Task: estimate the HSE06 result for an O atom (bonded to 3 Si at 1.77 to 1.81 Å; 1.8 Å from the defect's centre; 3.7 Å into the amorphous SiO2 from the interface) at a Si dangling bond (backed by three O) (charge +1; 4.0 Å into the amorphous SiO2 from the interface) in a stack of SiO2/Si(110) (remark: one small model of the interface; atoms move off their sites).
Answer: intrinsic-atomic-orbital (IAO) charge of O (ground state) -0.83 e